Simulation summary

Q: What does harmonic transition-state theory on RPBE//rev-vdW-DF2 give for the elementary step CHCCHCO* + * → CHCCH* + CO* on Rh(100)?
A: The 200 °C forward rate constant, log10(k/s⁻¹) is 6.6, the 300 °C forward rate constant, log10(k/s⁻¹) is 7.7, the 400 °C forward rate constant, log10(k/s⁻¹) is 8.5, the 300 °C reverse rate constant per site at unit coverages, log10(k/s⁻¹) is 0.4 and the log10 of the reaction probability per gas-surface collision at 300 °C is 0.0.

Q: What does harmonic transition-state theory on rev-vdW-DF2 give for the reaction Hf(HN(CH3)2)(N(CH3)2)2CpN* → Hf(N(CH3)2)2CpN* + HN(CH3)2* on Hf/N-terminated HfN(100) (remark: this method missed its lab check on barriers; the barrier may be far too high, as the path may not begin at the reactant's lowest pose)?
A: The 200 °C forward rate constant, log10(k/s⁻¹) is 3.7, the 300 °C forward rate constant, log10(k/s⁻¹) is 5.6, the 400 °C forward rate constant, log10(k/s⁻¹) is 7.0 and the 300 °C reverse rate constant per site at unit coverages, log10(k/s⁻¹) is 2.4.

Q: What does harmonic transition-state theory on RPBE//rev-vdW-DF2 give for the reaction Co(tmeda)Cl2* + SiI3* → Co(tmeda)Cl* + SiClI3* on Si-terminated CoSi2(111) (tmeda: tetramethylethylenediamine) (remark: close to its periodic image, so may depend on the cell's size; the path may rise further; the barrier may be far too high, as the path may not begin at the reactant's lowest pose; only an estimate, as no saddle converged)?
A: The 200 °C forward rate constant per site at unit coverages, log10(k/s⁻¹) is -10.0, the 300 °C forward rate constant per site at unit coverages, log10(k/s⁻¹) is -6.1 and the 400 °C forward rate constant per site at unit coverages, log10(k/s⁻¹) is -3.3.

Q: What does harmonic transition-state theory on optB88-vdW//rev-vdW-DF2 give for CH3OH(ads) → CH3O(ads) + H(ads) on Ru(0001) at a CH3 precoverage of 5.9 nm⁻² (1.02 nm² surface supercell) (remark: the same calculation in rev-vdW-DF2 missed its lab check on clean surfaces' barriers)?
A: The 200 °C forward rate constant, log10(k/s⁻¹) is 9.0, the 300 °C forward rate constant, log10(k/s⁻¹) is 9.8, the 400 °C forward rate constant, log10(k/s⁻¹) is 10.3 and the 300 °C reverse rate constant per site at unit coverages, log10(k/s⁻¹) is 3.6.

Q: What does harmonic transition-state theory on RPBE//rev-vdW-DF2 give for the RuCl4 + AlH2 → AlH2Cl + RuCl3 reaction with all species adsorbed on Al/Ru-terminated RuAl(110) (remark: further bonds break past the saddle)?
A: The 200 °C forward rate constant per site at unit coverages, log10(k/s⁻¹) is 2.2, the 300 °C forward rate constant per site at unit coverages, log10(k/s⁻¹) is 4.0, the 400 °C forward rate constant per site at unit coverages, log10(k/s⁻¹) is 5.3 and the 300 °C reverse rate constant per site at unit coverages, log10(k/s⁻¹) is -2.8.

Q: What does harmonic transition-state theory on optB88-vdW//rev-vdW-DF2 give for the reaction Zr(cyclo[C(CH2)CHCHCHCH])(MeCp)* → Zr(MeCp)* + cyclo[C(CH2)CHCHCHCH]* on Al-terminated D023-ZrAl3(110) (remark: the same calculation in rev-vdW-DF2 missed its lab check on barriers; only an estimate, as no saddle converged)?
A: The 200 °C forward rate constant, log10(k/s⁻¹) is 5.9, the 300 °C forward rate constant, log10(k/s⁻¹) is 7.3, the 400 °C forward rate constant, log10(k/s⁻¹) is 8.2 and the 300 °C reverse rate constant per site at unit coverages, log10(k/s⁻¹) is 1.2.

Task: estimate the harmonic transition-state theory on RPBE//rev-vdW-DF2 result for the surface reaction Si(CH3)2(CHCH2)* → Si(CH3)(CHCH2)* + CH3* on θ-phase CuAl2(101) (Al/Cu termination).
Answer: 200 °C forward rate constant, log10(k/s⁻¹) 2.9, 300 °C forward rate constant, log10(k/s⁻¹) 4.6 and 400 °C forward rate constant, log10(k/s⁻¹) 5.9

Q: What does harmonic transition-state theory on r2SCAN+rVV10//rev-vdW-DF2 give for the splitting of adsorbed SiH3CH3 into adsorbed SiH2CH3 and one hydrogen adatom on the silicon-terminated (10-11) plane of hexagonal MoSi2 (remark: the same calculation in rev-vdW-DF2 missed its lab check on barriers)?
A: The 200 °C forward rate constant, log10(k/s⁻¹) is 7.7, the 300 °C forward rate constant, log10(k/s⁻¹) is 8.4, the 400 °C forward rate constant, log10(k/s⁻¹) is 8.9, the 300 °C reverse rate constant per site at unit coverages, log10(k/s⁻¹) is -1.1 and the log10 of the reaction probability per gas-surface collision at 300 °C is -3.8.

Task: estimate the harmonic transition-state theory on r2SCAN+rVV10//rev-vdW-DF2 result for the reaction Al(C2H5)(EtCp)* → Al(C2H5)* + (EtCp)* on Al/Ir-terminated IrAl(110) (remark: the same calculation in rev-vdW-DF2 missed its lab check on barriers; an adsorbate's ring lies on the surface, and has nearly left its metal).
Answer: 200 °C forward rate constant, log10(k/s⁻¹) 8.6, 300 °C forward rate constant, log10(k/s⁻¹) 9.5 and 400 °C forward rate constant, log10(k/s⁻¹) 10.1

Task: estimate the harmonic transition-state theory on optB88-vdW//rev-vdW-DF2 result for the reaction P(CH3)3* → P(CH3)2* + CH3* on Al/Cu-terminated η2-CuAl(001) (axes b < c < a) (remark: the same calculation in rev-vdW-DF2 missed its lab check on barriers).
Answer: 200 °C forward rate constant, log10(k/s⁻¹) -3.8, 300 °C forward rate constant, log10(k/s⁻¹) -0.7, 400 °C forward rate constant, log10(k/s⁻¹) 1.4, 300 °C reverse rate constant per site at unit coverages, log10(k/s⁻¹) -7.5 and log10 of the reaction probability per gas-surface collision at 300 °C -5.2

Q: What does harmonic transition-state theory on RPBE//rev-vdW-DF2 give for the elementary step *SiH2Br2 → *SiH2Br + *Br on the Si/Ti-terminated (131) facet of TiSi2 (C54 structure, a < b < c) (remark: an adsorbate has partly split; it probably has a faster way to split)?
A: The 200 °C forward rate constant, log10(k/s⁻¹) is 11.7, the 300 °C forward rate constant, log10(k/s⁻¹) is 11.9 and the 400 °C forward rate constant, log10(k/s⁻¹) is 12.0.

Q: What does harmonic transition-state theory on r2SCAN+rVV10//rev-vdW-DF2 give for the surface reaction SiCl4_ad → SiCl3_ad + Cl_ad on Si-terminated WSi2(112) (tetragonal phase) in the presence of 7.2 coadsorbed N per nm² (1.24 nm² surface supercell) (remark: the same calculation in rev-vdW-DF2 missed its lab check on clean surfaces' barriers; the surface itself rearranges; the barrier may be too high, as the path starts above the reactants' lowest state; the saddle has no imaginary mode on a rigid slab; the layer rearranges into a higher form than its reference, and a lower one may exist)?
A: The 200 °C forward rate constant, log10(k/s⁻¹) is -4.3, the 300 °C forward rate constant, log10(k/s⁻¹) is -1.4, the 400 °C forward rate constant, log10(k/s⁻¹) is 0.7 and the 300 °C reverse rate constant per site at unit coverages, log10(k/s⁻¹) is -12.5.